Crystal & Case & Functional & Remark & Result \\
\hline
H-covered (0001̄) surface of the 4H polytype of SiC, with bilayer steps & reaction SiH4(g) + H* → SiH3* + H2(g) (exchange with a surface group; the molecule's Si atom gives one of its own H atoms to the leaving group, and takes the surface's) at a surface Si atom at a step's edge, surface supercell of 2.62 nm² & transition-state theory on r2SCAN+rVV10 & not checked against measurements & base-10 logarithm of the per-site rate (s⁻¹, per free site) of barrier crossing from the gas at 1 Torr and 1100 °C -2.3; base-10 logarithm of the per-site rate (s⁻¹, per free site) of barrier crossing from the gas at 1 Torr and 1350 °C -0.9; base-10 logarithm of the per-site rate (s⁻¹, per free site) of barrier crossing from the gas at 1 Torr and 1600 °C 0.1 \\
gas-phase proton-transfer reaction SiH₂Cl₂ + HCl → SiHCl₃ + H₂ & - & ωB97M-V//ωB97X-D3(BJ) & this method missed its lab check on activation energies & enthalpic barrier at 298 K from infinitely separated reactants along the singlet reaction path 153.4 kJ/mol \\